Calculated properties

Rh5B2 [No. 187], no spin | r2SCAN | ρ 10.75 g/cc | atomisation energy per atom 5.74 eV atom⁻¹ | DOS at EF 1.039 per eV per atom
tetragonal BaTiO3 [No. 99], plane: (0 0 1), along: 1 0 0 | r2SCAN | peak shear stress of the perfect crystal on (001) along the a axis 10.0 GPa | shear strain at peak stress 15 %
Fr2InCmCl6 [Fm-3m], compare: mixture | LDA against the same mixture relaxed again | LDA energy relative to the mixture of competing phases 54 meV atom⁻¹
LaYNi2Te5 [P21/m] | r²SCAN+rVV10 | formation enthalpy -1.02 eV atom⁻¹
Nd2PdPb [No. 31] | r2SCAN (remark: 4f moments left out; the magnetic order is undecided) | largest site-resolved magnetic moment 0.08 Bohr magnetons | μ0M 0.04 T | unsigned degree of spin polarisation at EF 30 %
SrMo2O5 [P3m1] | r2SCAN | calculated energy gap 0.00 eV
Fe2O3 [No. 187] | r²SCAN+U | formation enthalpy -1.51 eV atom⁻¹; vs experiment: Fe2O3 (α, R-3c): formation enthalpy = -824.2 kJ/mol (298 K)
LuB3O6 [No. 29], no spin | r2SCAN | ρ 5.92 g/cc | atomisation energy per atom 6.84 eV atom⁻¹
Y2MgPdO5 [No. 4] | r2SCAN | atomic volume 13.4 Å^3/atom
α-GeTe (01-15) | r²SCAN+rVV10 | surface energy γ 0.38 J/m2
Be4NiO5 [No. 29] | r²SCAN+U | shear modulus 129.7 GPa | modulus of elasticity 322 GPa
ScPt [No. 166] | r2SCAN | shear modulus 32 GPa | modulus of elasticity 89 GPa
Ag4MoO4 [No. 13], no spin | r2SCAN | atomic volume 14.0 Å^3/atom
TaIrSe4 [No. 31] | r²SCAN+rVV10 | formation enthalpy -0.75 eV atom⁻¹
FeSi (10-2) [No. 14] | r2SCAN | E_vac − EF 4.89 eV
PdPtZn2 [No. 139] | r2SCAN | ρ 12.79 g/cc | ΔE vs. competing phases -9 meV atom⁻¹ | atomisation energy per atom 3.81 eV atom⁻¹ | DOS at EF 0.19 per eV per atom
Sc2GaTiO5 [P63/mmc] | r²SCAN+U (remark: the magnetic order is undecided) | largest site-resolved magnetic moment 0.49 Bohr magnetons | μ0M 0.08 T | unsigned degree of spin polarisation at EF 70 % | energy advantage of parallel spin alignment over the best alternative arrangement 0.0 meV per magnetic atom
Mn2Cu2ZnAl [No. 12] | r2SCAN | calculated energy gap 0.00 eV
HfO(NO3)2 [No. 11] | r²SCAN+rVV10 | atomic volume 12.9 Å^3/atom
BaInAlSi [P-1] | r2SCAN | atomic volume 27.3 Å^3/atom
Zn2SnTe4 (110) [No. 31] | r²SCAN+rVV10 | surface energy γ 0.36 J/m2
Cu(OH)Br [No. 61] | r²SCAN+rVV10 | atomic volume 14.0 Å^3/atom
Tl4Sb4TeS7 (010) [No. 1] | r²SCAN+rVV10 | surface energy γ 0.29 J/m2
ZnInGaS4 [No. 11] | r²SCAN+rVV10 | formation enthalpy -0.86 eV atom⁻¹